DFT results

[PBE] ordered AlP0.5Sb0.5 [P-4m2, tetragonal], neutral missing P atom, 32-atom cell, from the pure elements: E_f = 3.7 eV
[WC] PtNiGeSi, (010) film, about 12 Å thick, with Pd for the outermost Pt: E_vac − EF = 4.4 eV
[PBEsol] Sn4S5Te3 [R3m]: volume per atom = 27 Å3/atom
[PBEsol] WN [P63/mmc, hexagonal], Nb dopant on a W site (site 2 of 2), 1 in 16: DOS within ~0.4 eV of EF = 0.336 states/eV per atom
[PBE] CdZn6O7 [C2/m, monoclinic]: calculated width of the largest electronic gap close to EF = 0.426 eV, calculated E_LUMO − E_HOMO = 0.426 eV
[PBE] polar orthorhombic ZrO2, S dopant on an O site (3-fold site), 1 in 16: calculated width of the largest electronic gap close to EF = 2.971 eV, calculated E_LUMO − E_HOMO = 2.971 eV; vs experimental value: undoped ZrO2 (phase not stated): band gap 5.6 eV
[PET-OMat-S (machine-learned potential)] Cs2CdHgCl6 [Fm-3m, cubic]: volume per atom = 31 Å3/atom
[PBE] AlInN2 [P3m1]: volume per atom = 13 Å3/atom